First-principles data

Task: estimate the DFT-r2SCAN result for Be4 O7 W1 [F-43m, no. 216].
Answer: E_form -2.72 eV/atom

Q: What does DFT-r2SCAN give for NbVO5 [Pna21]?
A: The E_form is -2.72 eV/atom.

Q: What does DFT-r2SCAN give for Pt3 Sc2 Ti1 [Immm, no. 71]?
A: The E_form is -1.23 eV/atom.

Task: estimate the DFT-r2SCAN result for Se1 Te1 Ti1 [P2/m, no. 10].
Answer: E_form -1.06 eV/atom